Compound & Symmetry & Method & Remark & Orientationally averaged effective hole mass (harmonic average) [mₑ] \\
\hline
Cs4H3Br & Pmmm & PBEsol & doubtful & 0.818 \\